The (010) surface of MoAl2 in Cmmm (18.2 Å film) was studied in r²SCAN, where its density of states within about 0.2 eV of the Fermi energy equals 0.738 states/eV per atom.
The (100) surface of NiZnSn8 in C222 (12.9 Å film) was studied in GGA-PBEsol, where its density of states within about 0.2 eV of the Fermi energy equals 0.501 states/eV per atom.
Within GGA-PBE, a (0001)-oriented surface of rhombohedral titanium sesquioxide (Ti₂O₃) in R-3c, #167 (4.6 Å film) is found to have a density of states within about 0.2 eV of the Fermi energy of 0.603 states/eV per atom.
A (10-10)-oriented surface of hexagonal Ta₅NbN₆ in P-62m, #189 (4.5 Å film) was studied in rev-vdW-DF2, where its density of states within about 0.2 eV of the Fermi energy equals 0.992 states/eV per atom.